cyclo[C(CH₂CH₃)(SiH)CHCHCHCH]* on Ru/Si-terminated CsCl-type RuSi(110) by rev-vdW-DF2 -> shortest bond from adsorbate Si to surface Ru 2.44 Å, shortest bond from adsorbate Si to surface Si 2.57 Å, shortest bond from adsorbate C to surface Ru 2.27 Å, longest C-C bond length within the adsorbate 1.57 Å, C-Si bond length within the adsorbate 1.99 Å, Si-H bond length within the adsorbate 1.50 Å
SiH2OH adsorbed on Ru(10-15) by rev-vdW-DF2 (remark: a bond is so stretched that an adsorbate may be little more than its pieces; some starts fell apart, so it may be short-lived) -> shortest bond from adsorbate Si to surface Ru 2.34 Å, shortest bond from adsorbate H to surface Ru 1.67 Å, O-H bond length within the adsorbate 0.97 Å, O-Si bond length within the adsorbate 1.65 Å, Si-H bond length within the adsorbate 1.81 Å